Mo1 Nb2 Ta1 in C2/m, No. 12 / LDA (VWN) / N(E) within ~0.2 eV of E_F: 1.123 states/eV per atom / average v_F: 5.364 10⁵ m/s
La1 Pt1 Sb1 in P6_3mc, No. 186 / DFT (r2SCAN) / N(E) within ~0.2 eV of E_F: 0.265 states/eV per atom / direction-averaged Drude plasma frequency: 1.813 eV / Drude ħω_p (ab-plane component): 2.061 eV / c-axis Drude plasma frequency: 1.169 eV / direction-averaged ρλ: 65.08 10⁻¹⁶ Ω m² / ab-plane ρ × λ: 53.30 10⁻¹⁶ Ω m²